According to PBE, BiRuAl2O6 in R3 (on the lattice of BiRuFe2O6) has a magnetic moment per atom of 0.10 μ_B/atom.